## gaseous IrO3⁺, singlet, cation of: iridium trioxide
ωB97X-D3(BJ) results
Hirshfeld charge on the Ir atom: 1.03 e
Hirshfeld charge on each O atom: -0.01 e

## m-hafnia, complex formed by a vacancy on the oxygen sublattice and substitutional niobium on the hafnium site, on the O site with 3 Hf neighbours at a mean 2.08 Å, net spin 1 μB at charge -2 and 2 μB at charge -3, in a metastable form at charge -2
DD-r2SCAN results
remark: a lower electronic state was found; the spin is unsure; such barriers missed their lab check, and real ones can be far lower
classical capture barrier from the configuration-coordinate curves (electron capture at charge -2): 0.00 eV
Marcus capture barrier (electron capture at charge -2): 0.00 eV

## cyclo-CH(CH2CH3)CH2CH2CH2CH2CH2_ads at the Mo(111) surface
optB88-vdW//rev-vdW-DF2 results
remark: the same calculation in rev-vdW-DF2 missed its lab check
adsorption energy (negative if bound): -0.87 eV
formation energy (against CH4(g) and H2(g)): 4.15 eV

## polar orthorhombic (Pca21) HfO2 with Mo on 12.5% of the cation sites and compensating vacancies on 6.25% of the cation sites, stress-free, one quasi-random Hf26Mo4O64 cell, uniform polarization reversal with the polar and spacer layers swapping roles
r2SCAN+rVV10 results
remark: not checked against measurements
switching barrier: 35.0 meV per formula unit
energy of the reversed state relative to the start, with the dopants left in place: 10.1 meV per formula unit
spontaneous polarization (half the charge switched along c): 43.1 μC/cm²

## ScSi (scandium monosilicide) (Cmcm), complex of one Si atom on an Sc site and one Sc vacancy
GGA-PBEsol results
remark: not checked against measurements; its lowest form is 2 × Sc vacancy plus Si interstitial
binding energy (positive if they attract) (2 × Sc vacancy and Si interstitial): 2.76 eV

## unsupported (001) nanosheet comprising 6 cationic layers of t-Hf0.5Zr0.5O2 (P42/nmc), indexed on a 3.6 × 3.6 × 5.2 Å cell, Hf and Zr in alternate planes, with 1 HCl taken up on each face per 26 Å² cell
r2SCAN+rVV10 results
remark: not checked against measurements; the film left that phase as it relaxed, and what it became depends on the search
excess stress per face along the cell's 5.06 Å edge (positive if tensile): -8.84 N/m
excess stress per face perpendicular to the cell's 5.06 Å edge (positive if tensile): -3.63 N/m
magnitude of the shear excess stress per face along the cell's 5.06 Å edge: 2.07 N/m

## 12.5 cat.% Gd + 6.25 cat.% Ti co-doped tetragonal ZrO2 (P42/nmc) with compensating O vacancies on 3.12% of O sites, stress-free, one quasi-random Zr26Gd4Ti2O62 cell
DFT-LDA results
remark: the same calculation in r2SCAN+rVV10 missed its lab check; the cell is held, and may deform if free
mean static permittivity (at fixed strain): 32.4
lowest principal static permittivity (at fixed strain): 28.5
middle principal static permittivity (at fixed strain): 33.9
highest principal static permittivity (at fixed strain): 34.7

## clean TiO2-terminated (001) surface of tetragonal SrTiO3, etch step *Ti + *OH + HCl(g) → *Ti-Cl + H2O(g) (HCl turning OH into H2O, with its Cl going to Ti; once the site has reacted with 1 HCl), 1.21 nm² cell
r2SCAN+rVV10 results
remark: not checked against measurements
adsorption energy before reaction (negative if bound): -0.92 eV
reaction energy (from the separated reactants to the separated products): 0.34 eV
reaction energy (from the separated reactants to the separated products, at the best site found): 0.07 eV
reaction energy (from the separated reactants to the adsorbed products, before desorption): -1.00 eV